[r2SCAN+rVV10] AlRbF₄ [P6̄2m], (101̄1) surface: E_surf = 0.6 J/m2
[r2SCAN+rVV10] BiTeSe3 [P21/m]: magnetic moment per atom = 0.0 μ_B/atom
[r2SCAN meta-GGA] Li2GeSe3 [Cmc21], (010) surface: E_surf = 0.3 J/m2
[r2SCAN meta-GGA] In₄HgTe₃ [C2/m], (201̄) surface: E_surf = 0.2 J/m2
[Meep, on r2SCAN] ScCoSn [Pnma]: extinction ratio of the wire grid at 248 nm = 30.9 dB, wire-grid polarizer transmittance at 248 nm = 45 %
[r2SCAN meta-GGA] In₅PdLa [P4/mmm]: lowest principal value of ρ_e-ph at 300 K from r2SCAN with any correction for spin-orbit interaction = 15.63 micro-ohm cm
[Boltzmann equation in r2SCAN+rVV10, with Mg's mass set to 112.4] chalcopyrite SnMgP₂, temperature: 300, grain: 20, mass of: Mg, mass: 112.4: orientation-averaged phonon thermal conductivity at 300 K from the Boltzmann transport equation using r²SCAN and a modified mass for one element = 23.97 W m⁻¹ K⁻¹, lattice thermal conductivity along the most conductive direction at 300 K (BTE, r2SCAN, atomic mass of one element changed) = 25.45 W m⁻¹ K⁻¹, lowest directional κ_L at 300 K (r2SCAN, phonon BTE, mass of one element altered) = 23.23 W m⁻¹ K⁻¹, r2SCAN-BTE phonon thermal conductivity anisotropy factor (highest/lowest direction) at 300 K after changing the atomic mass of one element = 1.10, isotopically pure average lattice thermal conductivity at 300 K (r2SCAN, BTE, one element's mass changed) = 26.61 W m⁻¹ K⁻¹, r²SCAN BTE mode-averaged phonon linewidth normalized by frequency at 300 K with mass substitution on one element = 0.40 %
[DFT (PBEsol)] Au2TiIn [Fm-3m]: formation energy = -0.3 eV per atom
[r2SCAN meta-GGA] ordered Ga₀.₅Al₀.₅As₀.₅P₀.₅ [R3m]: magnetic moment per atom = 0.0 μ_B/atom
[r2SCAN meta-GGA] GeSb3Te6 [R3]: width of the photon-energy interval showing hyperbolic behaviour = 0.00 eV, chroma C* = 2, color coordinate L* = 84, a* (redness/greenness) = -1, CIELAB yellow-blue coordinate b* = -1, smallest eigenvalue of the plasma frequency tensor = 1.87 eV
[Boltzmann equation in the hybrid HSE06] MoBa₃N₃ [P6₃/m] (remark: without scattering by electrons; metallic, and in good metals electrons carry most of the heat; the lattice part leaves out scattering by electrons, so may be too high): κ_ph anisotropy ratio (max/min, 300 K, HSE06-BTE) = 2.34, lowest principal lattice thermal conductivity (LTC) at 300 K from an HSE06 phonon BTE calculation = 1.42 W m⁻¹ K⁻¹, κ_l,avg (HSE06, T = 300 K) = 2.1 W m⁻¹ K⁻¹
[Boltzmann equation in r2SCAN] InAlSb2 [P-4m2]: off-diagonal fraction κ_OD/κ_L at 300 K (BTE, r2SCAN) = 0.21 %, anisotropy factor κ_lat(max)/κ_lat(min) at T = 300 K from the BTE with the r2SCAN meta-GGA = 1.30, r2SCAN BTE phonon thermal conductivity κ_ph in the direction of poorest heat conduction at 300 K = 14.26 W m⁻¹ K⁻¹, average frequency-normalised phonon linewidth at 300 K (Boltzmann transport, r2SCAN) = 0.51 %, r²SCAN-calculated mean κ_ph at 300 K = 17.06 W m⁻¹ K⁻¹
[r2SCAN meta-GGA] ZrCu5 [F-43m]: width of the photon-energy interval showing hyperbolic behaviour = 0.00 eV, chroma C* = 4, color coordinate L* = 81, a* (redness/greenness) = 3, CIELAB yellow-blue coordinate b* = 3, smallest eigenvalue of the plasma frequency tensor = 4.07 eV
[G0W0@r2SCAN] GaCo₃Ge₂ [P6/mmm]: hot-electron lifetime at 2 eV (G0W0) = 6.0 fs, λ_IMFP of electrons at an energy of 2 eV (G0W0) = 3.5 nm, λ_IMFP of electrons at an energy of 5 eV (G0W0) = 1.5 nm, quasihole lifetime at 2 eV from one-shot GW = 3.2 fs, inelastic scattering length of holes at 2 eV in the G0W0 approximation = 0.5 nm
[r2SCAN+U] VZrO₃ [R3c]: largest atomic magnetic moment = 2.12 μ_B, spontaneous magnetization = 0.00 T, FM stabilisation energy against the most favourable competing order = -51 meV per magnetic atom
[r2SCAN meta-GGA] Ni₃Sc₂B₆ [Cmmm]: formation energy = -0.6 eV per atom
[r2SCAN meta-GGA] RuMnSr₂O₆ [I4/m]: bulk modulus = 159 GPa
[Boltzmann transport with scattering in proportion to the density of states (r2SCAN's bands fitted to HSE06's, with spin-orbit coupling)] CdCu₂GeTe₂S₂ [Pmn2₁], temperature: 600, bands: hse06, doping: 19: Seebeck coefficient at 600 K and an electron concentration of 10¹⁹ cm⁻³ (scattering rate proportional to the DOS) = -210 uV/K, S (p = 10¹⁹ cm⁻³, T = 600 K, 1/τ ∝ DOS) = 276 uV/K
[r2SCAN+U+rVV10] CaCu3Fe2Sb2O12 [Pn-3], (100) surface: E_surf = 1.6 J/m2
[r2SCAN0] Sr2O(SO4) [C2/m] (remark: without LO-TO splitting): ω_max(Γ) = 1208 cm⁻¹
[HSE06 hybrid DFT] MgS₂O₇ [P1̄] (remark: without LO-TO splitting): ω_max(Γ) = 1402 cm⁻¹
[r2SCAN+rVV10] Cu₂HoGe₂ [I4/mmm]: formation energy = -0.6 eV per atom
[HSE06 hybrid DFT] geikielite (TiMgO₃) [R3̄]: calculated band gap E_g = 5.4 eV; vs lab value: band gap 3.7 eV (geikielite)
[r2SCAN meta-GGA] HfCaGeO₅ [C2/c]: mass per unit volume = 5.81 g/cm3, decomposition energy (negative if stable) = 0 meV per atom, cohesive energy per atom = 6.33 eV per atom